With r²SCAN, we obtain for Ag2 Sr3 (space group R-3) a density of electronic states g(E) within roughly 0.4 eV on either side of the Fermi level of 0.714 states/eV per atom.
With r²SCAN, we obtain for the point defect Ru_Rh in B1 Ni1 Rh2 Sc1 (space group P4/mmm) (1 in 12) a density of electronic states g(E) within roughly 0.4 eV on either side of the Fermi level of 0.410 states/eV per atom.
Calculations on RhPt2Ni2Al5 (space group P4/mmm) with r²SCAN yield a density of electronic states g(E) within roughly 0.2 eV on either side of the Fermi level of 0.351 states/eV per atom.
Calculations on Au substituting for Sn in SnSb2Te4 (space group R-3m) (1 in 4) with TPSS (remark: doubtful: it includes the strain energy of another functional's geometry) yield an energy of substitution of 1.18 eV.